Computed values

compound; system; theory; mean density of states in a window of roughly ±0.2 eV centred on EF [states/eV per atom]
CdLi2Sb; (110)-oriented slab, ≈7 Å thick, Cd → Tl substitution at the outermost Cd sites; HSE06 hybrid DFT; 0.082